DFT results

Experiment gives Ti0.25Nb0.75 (alloy, Im-3m) a Young's modulus of 104 GPa (298 K, dynamic impact). MACE-MPA-0 (machine-learned potential) predicts that intermetallic TiNb3 in No. 225 has a G_VRH of 6.60 GPa, a Young's modulus (Voigt–Reuss–Hill average) of 19.46 GPa, a Γ-point frequency of the computational cell's topmost phonon branch of 210.2 1/cm and a mixing energy relative to Nb and Ti in the Im-3m structure of -3.296 meV atom⁻¹. PBEsol gives MoSi2-type Ti2Zn in No. 139 an average volume per atom of 16 Å³ per atom. PBE gives the (100) facet of LiBGeO4 in No. 82 (film thickness 4.6 Å) a theoretical Eg of 3.8 eV. PBE predicts that a neutral niobium-on-aluminum antisite defect (NbAl) in Nb2AlC MAX phase in No. 194 (calculated in a cell of 32 atoms) has a near-Fermi-level density of states (DOS, window half-width ≈ 0.4 eV) of 0.432 states/eV per atom. PBE+D3(BJ) gives arsenic replacing selenium (AsSe) (next to 3 Mo) in WMo2S3Se3 in No. 8 (1 of 9 replaced) a cell length a of 12.27 Å, a lattice constant b of 3.229 Å, a unit-cell edge length c of 9.610 Å, an avg. dopant–NN distance (3 neighbors) of 2.546 Å and a relative change in mean atomic volume of -1.102 %. PBE gives a (100) film of NiSi (about 10 Å thick, with Al for the outermost Si) a workfunction of 4.1 eV. PBE+U predicts that TiP2O7 in P21 has a theoretical Eg of 3.1 eV. PBEsol gives ordered Al0.75In0.25N in No. 47 a density of 5.515 g/cm^3, a mean distance to the closest neighbouring atom of 2.051 Å, a cell length a of 2.966 Å, a lattice constant b of 4.255 Å, a unit-cell edge length c of 6.007 Å and an average nearest-neighbor distance around Al (CN = 6) of 2.091 Å. LDA gives Ba2ZrTiO6 (barium zirconium titanium oxide) in No. 99 (remark: doubtful: it includes the strain energy of another functional's geometry) a heat of formation of -3.6 eV/atom. PBE+D3(BJ) predicts that a nanosheet of β-MoTe2 (3-layer) has a near-Fermi-level density of states (DOS, window half-width ≈ 0.2 eV) of 0.331 states/eV per atom. r2SCAN gives a neutral gallium-on-lutetium antisite defect (GaLu) in Lu2AlGaB8 (lutetium aluminum gallium boride) in No. 38 (relative to the pure elements, supercell of 24 atoms) a formation energy of 5.2 eV. PBE gives Zn2SnSiN4 in Pc a heat of formation of -0.3 eV/atom. PBEsol predicts that a neutral zirconium monovacancy (VZr) in ordered Hf0.5Zr0.5C in No. 166 (relative to the pure elements, supercell of 28 atoms) has a formation energy of 9.5 eV. PBE predicts that the (001) surface of Cu3Zn2 in Immm (20.0 Å film) has a mean distance to the closest neighbouring atom of 2.577 Å, a geometric slab thickness excluding atomic radii of 18.43 Å and a shortest interatomic distance of 2.509 Å. r2SCAN gives the (010) facet of TiNbGe4 (titanium niobium germanide) in No. 38 (film thickness 7.4 Å) a workfunction of 4.6 eV. PBE gives Ti4NiPt3Si4 (titanium nickel platinum silicide) in No. 215 a compression modulus of 163 GPa.